Computed values

## isolated Cu atom on 2×1-reconstructed Si(100) with each dimer atom capped by one H, prior to any reaction with the substrate
HSE06+D3(BJ)//r2SCAN+rVV10 results
remark: the same calculation in r2SCAN+rVV10 missed its lab check; an atom lies within the surface
binding energy relative to the free atom (positive = bound): 1.74 eV

## (001)-oriented monoclinic HfO2 after surface hydroxylation (7.6 × 10¹⁴ OH/cm² in bridging sites), C atom (in C6H17HfN2O; bonded to 3 H and C; one of 2 alike) of the adsorbed product of the step O-Hf(NEtMe)3* + H2O → O-Hf(NEtMe)2(OH)* + HNEtMe (earlier: Hf(NEtMe)4 binds at O-H and loses NEtMe as HNEtMe), at a coverage of 0.95/nm²
r2SCAN ΔSCF on r2SCAN+rVV10 geometries results
remark: its lab check passed, but had no case like this; the product may have lower forms
C 1s XPS peak position on a binding-energy scale zeroed at the adsorbate-free surface's vacuum level and calibrated with one measured line: 289.54 eV

## gas-phase ion-pair formation e⁻ + SiHMe2 → SiHMe⁺ + CH3⁻ + e⁻
PBE0-D3(BJ)//ωB97X-D3(BJ) results
remark: not checked against measurements
0 K thermochemical limit for the reaction: 11.12 eV

## Si dangling bond with two C back-bonds and one N back-bond near the nitridated SiO2/4H-SiC(11-20) interface, 0.6 Å into the 4H-SiC from interface 2, total charge 0, reaction: Si• + NH3 → Si-NH2 + H
r2SCAN+rVV10 results
remark: one path at one site in one model; the bonds that change differ from those named; not checked against measurements
initial-state energy relative to the isolated neutral dangling bond and gas-phase NH3: -0.87 eV
E_TS relative to neutral DB + NH3(g): 0.83 eV
FS energy referenced to the separated reactants, neutral dangling bond and gas-phase NH3: 0.26 eV